First-principles data

[HSE06-D3(BJ)//r2SCAN+rVV10] amorphous HfO2 with 6.7 OH per 100 Å² of surface, reaction C8H17S* + H2O → OctSH + OH* at a full inhibitor layer of 1-octanethiol (bound by OctSH + OH* → C8H17S* + H2O; 4.2 per nm²), 1.19 nm² cell (remark: r2SCAN+rVV10 missed its lab check on layers' densities and losses; one patch of a glass that a learned potential made): Ea from the adsorbed state = 0.91 eV, ETS − E(separated reactants) = -0.09 eV, energy change of reaction from isolated reactants to adsorbed products = -1.25 eV, E(separated products) − E(separated reactants) = 0.38 eV, desorption energy E_des of the gas-phase product = 1.64 eV